* Si2N2O (disilicon dinitride oxide) (No. 36), vanadium atom occupying a Si lattice site, charge 0, spin 1/2, about C1 symmetry, nucleus: Si with 1 O at 1.62 Å and 3 N at 1.71 to 1.73 Å, 3.07 Å from the atom with the most spin: PBEsol on HSE06 geometries (remark: the isotropic part lacks core polarization) isotropic part of the ²⁹Si hyperfine tensor -13.7 MHz, ²⁹Si anisotropic HFCC A_aniso (A∥ = A_iso + 2A_aniso) -0.67 MHz
* HfSiO4 (hafnium silicate) (No. 141), complex of a Si-on-Hf antisite and a Ti atom occupying a Hf lattice site (Si_Hf–Ti_Hf), charge -1, spin 1/2, about Cs symmetry, nucleus: Si with 4 O at 1.63 to 1.65 Å, 3.12 Å from the atom with the most spin: HSE06 (remark: the isotropic part lacks core polarization) isotropic part of the ²⁹Si hyperfine tensor -5.62 MHz, ²⁹Si anisotropic HFCC A_aniso (A∥ = A_iso + 2A_aniso) -0.62 MHz
* α-quartz silica (No. 154), complex of a C atom occupying a Si lattice site and an interstitial Na atom (C_Si–Na_i), charge 0, spin 1/2, about C1 symmetry, nucleus: Si with 4 O at 1.60 to 1.65 Å, 2.69 Å from the atom with the most spin: PBEsol on HSE06 geometries (remark: the isotropic part lacks core polarization) isotropic part of the ²⁹Si hyperfine tensor -18.4 MHz, ²⁹Si anisotropic HFCC A_aniso (A∥ = A_iso + 2A_aniso) -1.98 MHz
* 4H-silicon carbide (No. 186), complex of an Al atom occupying a Si lattice site and a Be atom occupying a Si lattice site (Al_Si–Be_Si), 4H polytype, charge -1, spin 1, on the hexagonal site of Si and the hexagonal site of Si, about C1 symmetry, nucleus: Si with 4 C at 1.84 to 1.90 Å, 1.87 Å from the atom with the most spin: r2SCAN on HSE06 geometries (remark: the ground state is unsure; the isotropic part lacks core polarization) isotropic part of the ²⁹Si hyperfine tensor 12.3 MHz, ²⁹Si anisotropic HFCC A_aniso (A∥ = A_iso + 2A_aniso) -0.45 MHz
* HfZrO4 (HZO) (No. 7), complex of a Si atom occupying a Hf lattice site and a W atom occupying a Hf lattice site (Si_Hf–W_Hf), polar orthorhombic phase, Hf and Zr in alternate (001) planes, charge +1, spin 1/2, about C1 symmetry, nucleus: Si with 4 O at 1.64 to 1.69 Å, part of the defect, 4.15 Å from the atom with the most spin: r2SCAN on HSE06 geometries (remark: the isotropic part lacks core polarization) isotropic part of the ²⁹Si hyperfine tensor -0.06 MHz, ²⁹Si anisotropic HFCC A_aniso (A∥ = A_iso + 2A_aniso) -0.21 MHz
* diamond cubic silicon, substitutional Bi dopant (Bi_Si), charge 0, spin 1/2, about Td symmetry, nucleus: Si with 4 Si at 2.36 Å, 3.86 Å from the atom with the most spin, mean of 12 alike: PBEsol on HSE06 geometries (remark: the cell is far too small for this state; the isotropic part lacks core polarization) isotropic part of the ²⁹Si hyperfine tensor 0.03 MHz, ²⁹Si anisotropic HFCC A_aniso (A∥ = A_iso + 2A_aniso) -0.52 MHz
* beta-silicon nitride, Hg atom occupying a Si lattice site (Hg_Si), charge -1, spin 1/2, about Cs symmetry, nucleus: Si with 4 N at 1.69 to 1.73 Å, 1.69 Å from the atom with the most spin: DD-PBE0 on HSE06 geometries (remark: the isotropic part lacks core polarization) isotropic part of the ²⁹Si hyperfine tensor 11.3 MHz, ²⁹Si anisotropic HFCC A_aniso (A∥ = A_iso + 2A_aniso) -2.27 MHz
* zircon (ZrSiO4), complex of a F atom occupying an O lattice site and a La atom occupying a Zr lattice site (F_O–La_Zr), charge -1, spin 1/2, about Cs symmetry, nucleus: Si with 4 O at 1.61 to 1.63 Å, 3.66 Å from the atom with the most spin, mean of 2 alike: r2SCAN on HSE06 geometries (remark: this charge is never the stable one; the isotropic part lacks core polarization) isotropic part of the ²⁹Si hyperfine tensor -1.26 MHz, ²⁹Si anisotropic HFCC A_aniso (A∥ = A_iso + 2A_aniso) -0.69 MHz
* monoclinic hafnium oxide, complex of a Si atom occupying a Hf lattice site and a Si atom occupying a Hf lattice site (Si_Hf–Si_Hf), charge +1, spin 1/2, about C1 symmetry, nucleus: Si with 5 O at 1.70 to 1.89 Å, part of the defect, 1.75 Å from the atom with the most spin: PBEsol on HSE06 geometries (remark: the isotropic part lacks core polarization) isotropic part of the ²⁹Si hyperfine tensor 15.5 MHz, ²⁹Si anisotropic HFCC A_aniso (A∥ = A_iso + 2A_aniso) -0.61 MHz
* zincblende SiGe, complex of a Ga atom occupying a Si lattice site and a vacancy on the Si sublattice (Ga_Si–V_Si), an ordered alloy, charge 0, spin 1/2, about C1 symmetry, nucleus: Si with 4 Ge at 2.39 to 2.41 Å, 2.4 Å from the atom with the most spin: r2SCAN on HSE06 geometries (remark: the isotropic part lacks core polarization) isotropic part of the ²⁹Si hyperfine tensor -12.3 MHz, ²⁹Si anisotropic HFCC A_aniso (A∥ = A_iso + 2A_aniso) -4.32 MHz